First-principles data

Within r2SCAN, a MnFeGa(110) slab (I4mm) (film thickness 5.5 Å) is found to have a magnetization M of 2.26 μB/atom.

a CrIr(100) slab (Cmmm) (film thickness 8.6 Å) was studied in PBEsol, where its magnetization M equals 0.11 μB/atom.

The (110) surface of MnCu2In (Fm-3m) (6.5 Å film) was studied in r2SCAN, where its magnetization M equals 1.04 μB/atom.

Within r2SCAN, Co2ZnAl3 (P4/mmm) is found to have a magnetization M of 0.20 μB/atom.

Within HSE06, a Pt2Ni5(100) slab (C2/m) (film thickness 4.0 Å) is found to have a magnetization M of 0.85 μB/atom.

Within vdW-DF-cx, Ca5Ir3S4O8 (Amm2) is found to have a magnetization M of 0.02 μB/atom.

Within r2SCAN, the (101) surface of MnAu4Ag (P4/mmm) (9.4 Å film) (remark: not the ground state) is found to have a magnetization M of 0.75 μB/atom.

Within PBEsol, a Co2PdNi(100) slab (I-4m2) (film thickness 7.3 Å) is found to have a magnetization M of 1.20 μB/atom.